* Ni2Al3 in P-3m1, dissolved La, rich limits set by the pure elements or spontaneous vacancies, ignoring other compounds: optB86b-vdW on r2SCAN geometries (remark: the same calculation in r2SCAN missed its lab check; this route is in doubt) equilibrium activation energy of diffusion by Ni vacancies, from its most stable site (Ni-rich) 5.38 eV, equilibrium activation energy of diffusion by Al vacancies, from its most stable site (Ni-rich) 1.67 eV, equilibrium activation energy of diffusion by Ni vacancies, from its most stable site (Al-rich) 2.29 eV, equilibrium activation energy of diffusion by Al vacancies, from its most stable site (Al-rich) 3.72 eV
* Ni3Si in Pm-3m, dissolved Zn, rich limits set by the pure elements or spontaneous vacancies, ignoring other compounds: PBEsol on r2SCAN geometries (remark: the same calculation in r2SCAN missed its lab check; this route is in doubt) equilibrium activation energy of diffusion by Ni vacancies, from its most stable site (Ni-rich) 3.58 eV, equilibrium activation energy of diffusion by Ni vacancies, from its most stable site (Si-rich) 1.94 eV
* Ni<sub>2</sub>Si in Pnma, no. 62, Cr impurity, chemical-potential range limited by precipitation of the pure elements or by vacancies forming spontaneously, without other compounds as competing phases: PBEsol on r2SCAN geometries (remark: the same calculation in r2SCAN missed its lab check) equilibrium activation energy of diffusion by Ni vacancies, from its most stable site (Ni-rich) 3.14 eV, equilibrium activation energy of diffusion by Ni vacancies, from its most stable site (Si-rich) 1.65 eV
* NiSi<sub>2</sub> in Fm-3m, no. 225, Cu impurity, chemical-potential range limited by precipitation of the pure elements or by vacancies forming spontaneously, without other compounds as competing phases: r2SCAN (remark: this method missed its lab check; this route is in doubt) equilibrium activation energy of diffusion by Ni vacancies, from its most stable site (Ni-rich) 7.27 eV, equilibrium activation energy of diffusion by Ni vacancies, from its most stable site (Si-rich) 6.42 eV